Computed values

HSE06 ΔSCF on r2SCAN+rVV10 geometries predicts that an O atom (in C4H13HfN2O; bonded to H and Hf; accepting 2 H bonds from O) of the adsorbed product of the step O-Hf(NMe2)3* + H2O → O-Hf(NMe2)2(OH)* + HNMe2 (earlier: Hf(NMe2)4 binds at O-H and loses NMe2 as HNMe2) on amorphous HfO2 with 6.7 OH groups/nm² (coverage = 0.84/nm2) (remark: its lab check passed, but had no case like this; one small patch, and a learned potential made the glass; the product may have lower forms) has an O 1s binding energy (referenced to the vacuum level of the adsorbate-free surface, calibrated to one measured line) of 536.03 eV and an O 1s binding energy shift relative to the substrate peak of 1.68 eV. r2SCAN+rVV10 gives a rutile cell of 16 TiO2 formula units with 1 Ti replaced with Ga and 1 Li inserted interstitially (stress-free Cm structure, most stable atomic arrangement found, ideal rutile cell setting (a ≤ b)) (remark: this method missed its lab check; the rutile cell can't hold a distortion that may lower it; undoped rutile TiO2 comes out much too soft) a soft-mode frequency ωs in the a direction of 103 cm-1, a soft phonon frequency for polarization along b of 79 cm-1, an ω_soft (E ∥ c) of 96 cm-1, a soft-mode fraction of the ionic dielectric constant along a of 0.12, a ratio of the soft-mode dielectric strength to the ionic permittivity along b of 0.15 and a soft-mode fraction of the ionic dielectric constant along c of 0.20. r2SCAN+rVV10 predicts that the ligand transfer O* + SOCl2 → O-SOCl* + Cl*, which hands Cl to a top Cu atom (originally bonded to 1 O) on Cu2O (111) surface, no adsorbates (surface area of 1.24 nm² per cell) (remark: not checked against measurements; includes a rearrangement of the surface) has an energy of reaction, separated reactants to product of -2.94 eV. r2SCAN on r2SCAN+rVV10 geometries gives a Si atom (in Cl5Si2; bonded to 3 Cl and Si) of the adsorbed product of the step O-H* + Si2Cl6 → O-Si(SiCl3)Cl2* + HCl (SiCl3 = trichlorosilyl) on TiN(111) with a mixed O/OH termination (O:OH = 2:1) filling all sites of the next N layer (coverage = 1.08/nm2) (remark: an idealized termination; the product may have lower forms) a ground-state q_Bader(Si) of 2.04 e, a final-state Bader charge of Si, including the core-hole charge of 1.18 e and a screening electrons gained by the adsorbate with the core hole (Bader count, which overstates charge transfer) of 0.76. HSE06 ΔSCF on r2SCAN geometries predicts that the (Ga_Hf + V_O) complex in HfZrO4 in Pc (polar orthorhombic phase, Hf and Zr in alternate (001) planes, charge -3, on the O site with 2 Hf at 2.04 to 2.14 Å and 1 Zr at 2.17 Å, atom: Hf with 6 O at 2.06 to 2.40 Å and 1 Ga at 2.81 Å, 2.1 Å from the defect) (remark: such values missed their lab check, which had only other elements; the frozen core may make Hf's shifts 10 to 20% too large) has a Hf 4f core-level shift (CLS) referenced to the ideal bulk crystal of -1.55 eV. HSE06 on r2SCAN geometries gives an O atom (bonded to 1 In, 1 Ga and 2 Zn; 2.87 Å from the defect) at an O vacancy (charge +2; the missing O was bonded to 2 In and 1 Ga; nearest metals Ga at 2.4 Å, In at 2.4 Å, In at 2.4 Å, Zn at 3.0 Å and In at 3.6 Å) in non-crystalline In–Ga–Zn oxide with [In]:[Ga]:[Zn] = 1:2:1 (remark: such values missed their lab check; a learned potential made the glass) a ¹⁷O quadrupole coupling C_Q (eQV_zz/h) of 3.95 MHz. r²SCAN gives PtAl2 in Fm-3m (fluorite-type structure, in biaxial tension in (111), equal strains in the plane, free along its normal) an effective elastic constant of the slowest sound wave at a biaxial strain of 6% of 7.5 GPa. r2SCAN ΔSCF on r2SCAN+rVV10 geometries predicts that a C atom (in C11H20O2; bonded to 2 C and O) of reacted 2,2,6,6-tetramethyl-3,5-heptanedione (enol) (turned into C12H23O2 (with CH3 from the slab, on Si)) on amorphous SiO2 (OSiMe3: 2.1 nm⁻², OH: 2.1 nm⁻²) (coverage = 0.69/nm2) (remark: not checked against measurements; one small patch, and a learned potential made the glass; the surface is metastable, as it has a lower form; other products may be lower) has a core-level C 1s binding-energy shift (relative to C bonded to O and 2 C in gaseous Hthd, 1.32, 1.37 and 1.51 Å from its heavy neighbours) of -1.69 eV, an initial-state part of the C 1s shift (relative to C bonded to O and 2 C in gaseous Hthd, 1.32, 1.37 and 1.51 Å from its heavy neighbours) of -1.08 eV and a final-state (screening) part of the C 1s shift (relative to C bonded to O and 2 C in gaseous Hthd, 1.32, 1.37 and 1.51 Å from its heavy neighbours) of -0.61 eV. PBEsol (partly with r2SCAN force constants) + T-matrix and Boltzmann transport gives W on Ga's site in zinc-blende GaSb in F-43m (charge +1, 2 unpaired electrons, no free-carrier scattering, 1e20 defects/cm³) (remark: the same calculation in r2SCAN missed its lab check on dopants that give free carriers; the defect's scattering is probably a little low; leaves out scattering by the defect's spin or reorientation; the host's gap nearly or wholly closes in this functional) a lattice thermal conductivity κL at 200 K of 19.7 W/(m·K), a lattice thermal conductivity κL at 400 K of 11.3 W/(m·K) and a lattice thermal conductivity κL at 600 K of 7.83 W/(m·K). r²SCAN predicts that Zn migration by the vacancy mechanism in RuTi in Pm-3m (on Ru's site, paired with a vacancy of Ru) (remark: not checked against measurements; an upper bound; activation energies built on it missed their lab check) has a 3D migration barrier of 4.21 eV and an energy of the highest solute–vacancy exchange transition state above the lowest-energy solute–vacancy pair of 3.54 eV. PBEsol + non-self-consistent spin-orbit coupling on rescaled r2SCAN geometries predicts that a substrate-free layer, 3.09 nm thick, parallel to the (100) plane of OsSi in Pm-3m (conduction along [011] at 300 K, 21 layers of atoms, each face ending in silicon) (remark: not checked against measurements; functionals differ widely on its moments; run without spin, though it may be magnetic) has a ballistic conductance per unit width of 17.1 G₀/nm, a G_ballistic/A of 0.430 ×10¹⁵ S/m², a specific ballistic conductance (G/A) divided by its bulk value of 1.26 and a (σ/τ)/(σ/τ)_bulk at equal constant τ of 0.807. rev-vdW-DF2 predicts that the reaction SiH(CH3)3* → Si(CH3)3* + H* on Mo(110) precovered with 2.9 (CH3)3CN per nm² (1.75 nm² cell) (remark: the saddle is mainly another motion than the bond's breaking) has a r(Si···H) of the scissile bond in the transition structure of 1.59 Å, an absolute value of the transition-state imaginary frequency, frozen slab of 74 cm-1, a q_ads(TS), net Bader charge of -0.19 e and a zero-point energy contribution to the forward activation barrier of -0.04 eV. ωB97M-V//ωB97X-D3(BJ) gives an intermediate formed when TiHBr3 undergoes gas-phase ligand exchange with BH3 to yield TiH2Br2 and BH2Br (spin singlet, original and newly formed bonds coexisting) (remark: not checked against measurements) a H(298 K) − ΣH(free reactants, 298 K) of -89.5 kJ/mol. HSE06 on r2SCAN geometries predicts that an O atom (bonded to 2 Ga and 1 Zn; 3.13 Å from the defect) at an O vacancy holding one H (charge -1; as H on metal; the missing O was bonded to 2 Ga and 1 Zn; nearest metals Ga at 1.4 Å, Zn at 1.8 Å, Ga at 2.2 Å, Ga at 3.1 Å and Ga at 3.2 Å) in amorphous GaZnO_x (Ga/Zn = 2/1) (remark: such values missed their lab check; a learned potential made the glass; metals trap two of the electrons) has a ¹⁷O quadrupole coupling C_Q (eQV_zz/h) of 4.27 MHz. r2SCAN-D4/SMD//B3LYP-D4 with no outer waters predicts that the aqueous conversion of [TaO(C2O4)(OH)3]²⁻ (distorted octahedral, singlet, ligand bound by 2 carboxyl O) to [Ta(C2O4)(OH)5]²⁻ (pentagonal bipyramidal, singlet, ligand bound by 2 carboxyl O) (balanced by liquid water; ligand, in any protonation state: oxalate) (remark: not checked against measurements) has a standard Gibbs free energy change at 25 °C of 21.6 kJ/mol. rev-vdW-DF2 gives the reaction PH3* → PH2* + H* on Al-terminated Ni2Al3(10-11) (remark: not checked against measurements) a ΔE of reaction with adsorbates at infinite separation of -1.14 eV. binary-encounter-Bethe (BEB) theory on G0W0 levels//ωB97X-D3(BJ) predicts that gaseous aniline (remark: not checked against measurements) has a total EI cross section (8 eV) of 0.00519 Å², a total EI cross section (10 eV) of 0.568 Å², a total EI cross section (12 eV) of 1.39 Å², a total EI cross section (15 eV) of 3.20 Å², a total EI cross section (20 eV) of 6.71 Å² and a total EI cross section (30 eV) of 12.0 Å². r2SCAN-D4//ωB97X-D3(BJ) predicts that gaseous CoF(iPr-amd) (name: (N,N'-diisopropylacetamidinato)fluorocobalt) (remark: not checked against measurements; a ground state's spin is unsure) has an adiabatic ionization potential of 7.33 eV. optB88-vdW//rev-vdW-DF2 predicts that CH3OH coadsorbed with EtCp on Rh(211) (EtCp preadsorbed at 1.7 nm⁻²) (in-plane cell area 1.78 nm²) (remark: the same calculation in rev-vdW-DF2 missed its lab check on clean surfaces) has an energy of adsorption (negative = exothermic) of -0.82 eV. r2SCAN+rVV10 gives a (001)-oriented SrNbO3/P4mm-KNbO3/SrNbO3 heterostructure with SrO-terminated electrodes under short-circuit boundary conditions (17 cation planes thick, ending in NbO2, cubic perovskite SrNbO3 strained to fit the film, started as one domain, polarity named as it started, planes counted from the interface that the polarization points away from) (remark: not checked against measurements; the film split into two opposed domains, so its polarization and field are only means) a cation ⟨q_Bader⟩ in cation layer 7 of 2.83 e, a cation ⟨q_Bader⟩ in cation layer 8 of 0.83 e, a cation ⟨q_Bader⟩ in cation layer 9 of 2.81 e, a cation ⟨q_Bader⟩ in cation layer 10 of 0.83 e, a cation ⟨q_Bader⟩ in cation layer 11 of 2.80 e and a cation ⟨q_Bader⟩ in cation layer 12 of 0.83 e. PBE0-D3(BJ)//ωB97X-D3(BJ) predicts that gaseous MnCp(CO)(CNMe) (name: carbonyl(cyclopentadienyl)(methyl isocyanide)manganese) (remark: not checked against measurements) has a VDE of the anion of 1.58 eV. r2SCAN+rVV10 gives SiMe3Cl adsorbed on β-Si3N4(10-10) with 4.5 NH2 and 4.5 NH per nm² (coverage 0.76 per nm², intact) a net Bader charge of the adsorbate of -0.01 e and a vacuum level shift ΔE_vac due to adsorption of 0.18 eV. PBEsol (partly with r2SCAN force constants) + T-matrix and Boltzmann transport predicts that a Re_C center in beta-SiC (+1 charge state with 2 unpaired spins, rhenium displaced from the lattice site on relaxation, excluding scattering by free carriers) (remark: the same calculation in r2SCAN missed its lab check on dopants that give free carriers; the defect's scattering is probably a little low; leaves out scattering by the defect's spin or reorientation; from a small supercell, whose images affect the defect strongly) has a number density of defects degrading the 300 K lattice thermal conductivity by 10% of 1.1e+18 cm⁻³ and a number density of defects degrading the 300 K lattice thermal conductivity by 50% of 2.2e+19 cm⁻³. r2SCAN+rVV10 predicts that the removal of one surface atom as SiF(g) on F-for-OH exchanged Si(111) (2.6 per nm²) starting from one OH on every top Si (surface area of 1.15 nm² per cell) (remark: not checked against measurements; an upper bound) has a minimum removal energy over the sites sampled, any ligands coming from the surface of 6.16 eV. HSE gives a Sn_La center in hexagonal La2O3 in P-3m1 (total spin moment of 0 μB in the +1 charge state and 1 μB in the 0 charge state, with a metastable structure in the 0 charge state) (remark: one charge is never the lowest (negative U); the carrier changes its orbital on the way; one vibration describes it poorly; the host also self-traps holes; from an extrapolated curve; such barriers missed their lab check, and real ones can be far lower) a ΔEb for h⁺ capture (Marcus), initial charge state 0 of 0.22 eV. harmonic transition-state theory on rev-vdW-DF2 gives the reaction TiCpCl3* → TiCpCl2* + Cl* on Al-terminated γ-TiAl(110) precovered with 5.8 C2H5 per nm² (in-plane cell area 1.37 nm²) (remark: this method missed its lab check on clean surfaces' barriers; the surface itself rearranges; the layer rearranges into a higher form than its reference, and a lower one may exist; may include a further rebuilding of the surface; a lower path, on which other bonds change too, may exist; may be too fast, as any rise to the separated fragments isn't counted) a log10 of the rate constant of the forward reaction in s⁻¹ at 200 °C of -5.1, a log10 of the rate constant of the forward reaction in s⁻¹ at 300 °C of -1.9, a log10 of the rate constant of the forward reaction in s⁻¹ at 400 °C of 0.3 and a log10 of the unblocked reaction probability per gas-surface encounter at 300 °C (no blocking by the layer) of -14.5. rev-vdW-DF2 predicts that atomic nitrogen occupying a subsurface interstice of nickel/silicon-terminated NiSi(010) (b < a < c, N adlayer at 10.4 nm⁻² (6/cell), most weakly held adatom, most stable site in the 2.15–4.3 Å depth range, coadsorbed atoms left on the surface) has a signed vertical distance of N above the clean slab's top atoms of -3.13 Å, a N–Si NN distance of 1.75 Å, a N–Ni NN distance of 1.89 Å, a distance from N to its nearest N neighbor in the adlayer of 3.89 Å and a net Bader charge of N of -1.78 e. PBEsol on HSE06 geometries predicts that a Cr_i center in diamond-cubic Ge in Fd-3m (at the measured lattice, charge +1, spin 5/2, about Td symmetry, nucleus: Cr with 10 Ge at 2.57 to 2.86 Å, part of the defect and with the most spin) has a Voronoi spin population of the atom of 3.822 electrons. HSE06 + one-dimensional multiphonon theory predicts that a Fe_i center in wurtzite GaN (spin state with total moment 4 μB for defect charge +2 and 3 μB for defect charge +1) (remark: other routes probably dominate; depends on where the coupling is taken; such values missed their lab check badly, and real capture can be far faster) has a σn(T = 300 K) for direct multiphonon capture of an electron at a defect of charge +2 of 3.4e-17 cm², a σn(T = 150 K) for direct multiphonon capture of an electron at a defect of charge +2 of 2.8e-17 cm², a σn(T = 450 K) for direct multiphonon capture of an electron at a defect of charge +2 of 5.4e-17 cm², an electron trapping coefficient at 300 K via direct multiphonon emission, trap charge state +2 prior to capture of 9e-10 cm³/s and a thermal activation energy of σn near 300 K, electron capture at q = +2 of 0.02 eV. ωB97M-V//ωB97X-D3(BJ) gives the abstraction reaction Al(C2H5)3 + CF3 → Al(CH3CH)(C2H5)2 + CHF3 in the gas phase a quantum tunnelling correction factor at 100 °C from the Eckart model for the highest transition state of 2.2, a quantum tunnelling correction factor at 200 °C from the Eckart model for the highest transition state of 1.6, a quantum tunnelling correction factor at 300 °C from the Eckart model for the highest transition state of 1.4 and a quantum tunnelling correction factor at 400 °C from the Eckart model for the highest transition state of 1.3. rev-vdW-DF2 gives SiI3OCH3 adsorbed on silicon-terminated ZrSi2(021) (lattice axes c < a < b) a minimum adsorbate–surface I–Zr distance of 3.08 Å, a d(C–H) in the adsorbate of 1.10 Å, a d(C–O) in the adsorbate of 1.44 Å, a d(O–Si) in the adsorbate of 1.64 Å and a maximum Si-I bond length within the adsorbate of 2.59 Å. ωB97M-V//r2SCAN+rVV10 predicts that the reaction Cu(PMe3)* + I* → Cu vacancy + CuI(PMe3)(g) at a top Cu atom (originally bonded to 3 I) on CuI surface with (110) orientation (surface area of 1.52 nm² per cell) (remark: not checked against measurements; includes a rearrangement of the surface; the vacancy's form may be peculiar to r2SCAN+rVV10) has an E_des of the etch product of 3.08 eV.